Within r2SCAN+rVV10, C₁₂H₈N₂O₅ (C2/c) is found to have a m*_DOS (electrons) of 5.2 m0, an effective DOS N_c (T = 300 K) of 3e+20 cm⁻³, an energy of the next conduction band above the lowest one of 0.00 eV, a hole effective mass of 3.1 m0, a m_dh* of 3.9 m0 and a N_v at 300 K of 1.9e+20 cm⁻³.
YAlGeO₅ (Pbam) was studied in r²SCAN, where its m*_DOS (electrons) equals 0.51 m0, its effective DOS N_c (T = 300 K) equals 9e+18 cm⁻³, its energy of the next conduction band above the lowest one equals 0.46 eV, its hole effective mass equals 6.1 m0, its m_dh* equals 12 m0 and its N_v at 300 K equals 1e+21 cm⁻³.
Within r²SCAN, Eu₂Ni₂Al₃ (C2/m) is found to have a net spin moment of 2.06 μ_B/atom.
Within HSE, Ba₂AuInTe₅ (Cmc2₁) is found to have a calculated bandgap of 0.00 eV.
Within r²SCAN, CaNiRhSi2 (I-4m2) is found to have a width of the photon-energy range with hyperbolic dispersion of 0.00 eV and a mean imaginary part of the interband dielectric function from 800 to 2500 nm of 35.
Tl₂TeSe₄ (C2/m) was studied in r2SCAN+SOC, where its SOC-induced valence-band spin splitting equals 0.00 meV, its k-linear spin-splitting coefficient of the valence band equals 0.00 eV Å, its CB spin splitting equals 0.00 meV and its spin-splitting coefficient α for conduction electrons equals 0.00 eV Å.
Within r²SCAN, SrHgPb (P6₃mc) is found to have a reflectivity for light of wavelength 450 nm of 62 %, a reflectivity for light of wavelength 550 nm of 67 %, a reflectivity for light of wavelength 633 nm of 63 % and a reflectivity for light of wavelength 650 nm of 62 %.
Within r²SCAN, Mg₇SCl₁₂ (R3̄) is found to have an in-plane electron effective mass m*_ab of 0.39 m0 and an electron effective mass along c of 0.40 m0.
Within r²SCAN, NaPt(SO₄)₂ (C2/m) is found to have a closest S–O contact distance of 1.44 angstrom, a closest Pt–O contact distance of 2.04 angstrom and a closest Na–O contact distance of 2.35 angstrom.
Within r2SCAN+SOC, RbTlS₂ (I4/mcm) is found to have a r2SCAN gap with SOC of 1.80 eV.
Ge₃O₄ (Pbam) was studied in HSE, where its calculated bandgap equals 2.33 eV.
Within r2SCAN+U, CsGdNiO₃ (Cmcm) is found to have an E above hull of 97 meV per atom and a ρ_calc of 5.95 g cm⁻³.
Within r²SCAN, cadmium chromium sulfide thiospinel is found to have a site-averaged Cr spin moment (incl. induced contributions) of 3 μB.
Within r2SCAN+rVV10, CaLa2YSe4 (P2/m) is found to have a C46 of 26.3 GPa.
bismuth zinc titanate (Bi₂ZnTiO₆) (Amm2) was studied in r²SCAN, where its occupation n_6s per Bi atom equals 1.7, its occupied Bi 6s band center relative to the valence band maximum equals -8.09 eV, its occupation n_6p per Bi atom equals 1.4, its occupied Bi 6p band center relative to the valence band maximum equals -3.19 eV, its occupation n_3d per Zn atom equals 9.9 and its occupied Zn 3d band center relative to the valence band maximum equals -4.06 eV.
Ba₂BN₂Br (R3̄m) was studied in r2SCAN+rVV10, where its avg. Bader charge (Ba) equals 1.52 e, its avg. Bader charge (B) equals 2.09 e, its avg. Bader charge (N) equals -2.16 e and its avg. Bader charge (Br) equals -0.81 e.
Fr₂KSbBr₆ (Fm3̄m) was studied in r2SCAN+rVV10, where its mean Bader atomic volume of francium equals 48.7 Å³, its mean Bader atomic volume of potassium equals 19.3 Å³, its mean Bader atomic volume of antimony equals 19.5 Å³ and its mean Bader atomic volume of bromine equals 43.2 Å³.
Within r²SCAN, Ta₆VW₅ (Immm) is found to have a mean Bader atomic volume of tantalum of 15.3 Å³, a mean Bader atomic volume of vanadium of 12.0 Å³ and a mean Bader atomic volume of tungsten of 19.4 Å³.
NaSrVS₄ (P2₁/m) was studied in r²SCAN, where its electron effective mass equals 1.40 m0.
LaAgO₂ (P6₃/mmc) was studied in r²SCAN, where its silver electric field gradient (V_zz) equals -22.0 ×10²¹ V/m², its η_Q(Ag) equals 0.00, its lanthanum electric field gradient (V_zz) equals 24.8 ×10²¹ V/m², its η_Q(La) equals 0.00, its magnitude of the La quadrupole coupling constant equals 123 MHz and its highest ν_NQR(La) equals 26.4 MHz.
Mg₂Rh₃As (R3̄m) was studied in r²SCAN, where its PDOS(E_F) of rhodium 4d orbitals per eV per atom of Rh equals 0.70, its PDOS(E_F) of arsenic 4s orbitals per eV per atom of As equals 0.019 and its PDOS(E_F) of arsenic 4p orbitals per eV per atom of As equals 0.28.
Y₄Sb₂Te (I4̄2d) was studied in r2SCAN+rVV10, where its ρλ product along the least favorable axis equals 35.6 ×10⁻¹⁶ Ω m² and its transport spin polarization P_t equals -30 %.
The Mössbauer signal from 119Sn nuclei in SnTaV₂O₈ (Cmmm) was studied in r²SCAN, where its δ(Sn) relative to CaSnO₃ or SnO₂ equals 0.16 mm/s, its nuclear quadrupole splitting of Sn equals 0.85 mm/s, its tin electric field gradient (V_zz) equals -9.38 ×10²¹ V/m² and its η_Q(Sn) equals 0.79.
Within r²SCAN, La₂PtCu₃Al₄ (P4̄m2) is found to have an unscreened plasma energy of the conduction electrons of 4.28 eV, a smallest principal Drude plasma energy ħω_p of 3.32 eV, a position of the lowest plasmon resonance of 13.17 eV, a localized surface plasmon resonance quality factor −ε_1/ε_2 at 633 nm of 0.34, a fraction of incident sunlight absorbed by an opaque specimen of 37 % and a luminous transmittance T_lum for a 10 nm thin film of 32 %.